Calculated properties

When MoRhP in P6̄2m, hexagonal is calculated with r²SCAN, the mass per unit volume is 9.36 g/cm³, the formation energy with respect to competing phases is 37 meV/atom, the E_coh is 5.44 eV/atom and the N(E_F) is 0.37 per eV per atom.

We ran r²SCAN+U on BaU₂O₇ in I4₁/amd, tetragonal and found that its mass per unit volume is 7.82 g/cm³ and its formation energy with respect to competing phases is -20 meV/atom.

When RaTiO₃ in Cmc2₁, orthorhombic is calculated with r²SCAN, the mass per unit volume is 5.49 g/cm³, the formation energy with respect to competing phases is 44 meV/atom and the E_coh is 6.19 eV/atom.

We ran r²SCAN+U on LiNi₄O₅ in C2/m, monoclinic and found that its mass per unit volume is 6.00 g/cm³, its formation energy with respect to competing phases is 19 meV/atom and its N(E_F) is 0.22 per eV per atom.